According to scalar-relativistic r2SCAN, an isolated neutral N–Se atom pair (lowest-lying state found, measured from the free-atom dissociation limit) (remark: not checked against measurements) has a two-body interaction energy at 0.4 Å separation of 954.8 eV, a two-body interaction energy at 0.45 Å separation of 682.9 eV, a two-body interaction energy at 0.5 Å separation of 500.6 eV, a two-body interaction energy at 0.6 Å separation of 286.5 eV, a two-body interaction energy at 0.7 Å separation of 173.8 eV and a two-body interaction energy at 0.8 Å separation of 106.4 eV.
At the r2SCAN on r2SCAN+rVV10 geometries level, a surface Ru atom (bonded to H and 9 Ru, and to C of the adsorbate; level with the adsorbate-free surface's top heavy atom; one of 2 alike) beside intact adsorbed MgCp2 on adsorbate-free Ru (0001) facet (adsorbed at a surface density of 0.99 × 10¹⁴ per cm²) (remark: partly dissociated, with a bond stretched by over 18%) shows a Bader atomic charge q(Ru) in the electronic ground state of 0.02 e and an atoms-in-molecules (AIM) charge on Ru with the core vacancy present and its charge counted of -0.26 e.